Simulation summary

With DFT-r2SCAN, we obtain for BaAu3Si2 (space group C2/m, No. 12) an average vacancy-set energy of 0.87 eV.

With DFT-r2SCAN, we obtain for the (112) surface of Fe7Ga (space group P4/mmm) a specific surface energy of 2.29 J m⁻².

With DFT-PBEsol, we obtain for the (11-22) face of Zr3Ti2Si3 (space group P63/mcm, No. 193) a specific surface energy of 2.23 J m⁻².

Calculations on Ti3ZnO (space group Cmcm, No. 63) with DFT-r2SCAN yield an average volume per atom of 13.4 A^3/atom.

With DFT-r2SCAN, we obtain for Pt2CuIn (space group P4/mmm, No. 123) a density ρ of 15.31 g/cc, a formation energy ΔE_cp relative to the most competing phases of 9 meV atom⁻¹, an E_coh per atom of 4.84 eV per atom and a Fermi-level density of states of 0.26 per eV per atom.

With r2SCAN+rVV10, we obtain for Ga4GeSb2Te (space group I-42m, No. 121) a shear modulus G of 34 GPa and a Young's modulus of 85 GPa.

With r2SCAN+rVV10, we obtain for Mg5Hf3 (space group P4/mmm, No. 123) a density ρ of 6.14 g/cc, a formation energy ΔE_cp relative to the most competing phases of 28 meV atom⁻¹, an E_coh per atom of 3.61 eV per atom and a Fermi-level density of states of 0.64 per eV per atom.

With RPBE, we obtain for the (10-10) face of CaCu5-type GdFe5 a H adsorption energy (RPBE) of -0.714 eV.

With r2SCAN+D4, we obtain for Y2OS2 (space group P21/c, No. 14) a magnetic moment of 0.00 μ_B/atom.

With DFT-r2SCAN, we obtain for the (01-1) face of Fe5(PO4)4 (space group P-1, No. 2) a specific surface energy of 0.79 J m⁻².

Calculations on Ta2FeAl3 (space group Pbcm, No. 57) with DFT-r2SCAN yield an E_f of -0.39 eV per atom.

With r2SCAN+rVV10, we obtain for the (110) face of Y2Zr3Si4 (space group P21/c, No. 14) a specific surface energy of 1.95 J m⁻².